Calculated properties

| Formula | Case | Method | Remark | Pt Bader charge (ground state) [e] | Bader charge of Pt with the core hole (hole charge included) [e] |
|---|---|---|---|---|---|
| bare Pt(111) | surface Pt atom (bonded to H and 9 Pt; 0.1 Å above the adsorbate-free surface's top heavy atom) beside the adsorbed product of the step OH* → O* + H* (earlier: OH is adsorbed alone), coverage 0.94 per nm² | r²SCAN on r²SCAN+rVV10 geometries | the program warned about the relaxation's electronic state; the product may have lower forms | -0.06 | -0.04 |